DFT results

Crystal  Space group  System  Method  Remark  Result
Mg₈V₁₅O₂₉(BO₃)  P1  -  r2SCAN+U  -  heat of formation -2.7 eV/atom
Mn-Pd-Bi compound MnPd₆Bi  R-3m  -  r2SCAN  -  theoretical density 11.67 g/cm^3; decomposition energy (negative if stable) 7 meV atom⁻¹; cohesive energy 4.07 eV/atom; total DOS at the Fermi energy 0.54 per eV per atom
Cu₂MgSiTe₄  I-4  -  DD-r2SCANH with spin-orbit coupling  -  computed energy band gap 1.2 eV
MgPd₃Te₄ (magnesium palladium telluride)  P-3m1  -  r2SCAN  -  heat of formation -0.5 eV/atom
Cu₂Zn₂Ge (copper zinc germanide)  P-3m1  -  PBEsol  -  mean atomic volume 14 A^3/atom
Cu₂SeS (211) surface  I-42d  -  r2SCAN  -  surface energy γ 0.5 J/m^2
Mg₁₆O₁₅ (magnesium oxide)  Pmmm  -  r2SCAN  -  incompressibility 79 GPa
Ta3Ru8Al3Sn2  P4/mmm  (112) surface  r2SCAN+rVV10  -  E_vac − EF 4.4 eV
Cs₃Ga₂BTe₂S₄  C2/c  -  r2SCAN+rVV10  -  computed energy band gap 2.5 eV
BiScO3  C2/c  -  r2SCAN+rVV10  -  conduction-band density of states effective mass 0.55 m₀; hole DOS mass 5.62 m₀; closest approach in energy of the next band to the lowest conduction band in the vicinity of the CBM 0.68 eV; electron effective mass in the lightest direction 0.37 m₀; effective electron mass mn* in the direction of largest mass 0.76 m₀; absolute CBM offset between spin channels 0.00 eV
CoTeO₃  R-3  -  r2SCAN+U+rVV10  -  incompressibility 41 GPa
CoSc9Ga2Ta3Nb9O48  P1  -  r2SCAN  the magnetic order is undecided  maximum magnetic moment on an individual atom 2.92 μB